| crystal | space group | system | method | remark | N(E) within ~0.2 eV of EF [states/eV per atom] |
|---|---|---|---|---|---|
| Mo3Ta4(0001) | R-3m, no. 166 | thickness t = 19.6 Å | GGA-PBEsol | - | 0.749 |
| ZnRuBaP(1 0 0) | P4/nmm, no. 129 | thickness t = 5.9 Å | r²SCAN | - | 0.615 |
| Hf4FeSi | P4/mcc | (101) surface, 6.1 Å film | HSE06 | - | 0.628 |
| AlAu6Pd2 | - | slab cut parallel to the (100) plane, thickness ≈ 14 Å, indices referred to the ordered cell, Ag substituted for the outermost Au | GGA-PBEsol | - | 0.329 |
| Zn2RuHf3(1 1 0) | P4/mmm, no. 123 | thickness t = 6.9 Å | r2SCAN+SOC | - | 0.954 |
| RhCa3Sr | P-1, no. 2 | - | r2SCAN+SOC | - | 0.609 |
| ScNbSi | P4/nmm | (100) surface, 5.8 Å film | GGA-PBEsol | doubtful | 1.233 |
| Hf2O(0 0 1) | Pnnm, no. 58 | thickness t = 7.9 Å | GGA-PBEsol | - | 0.671 |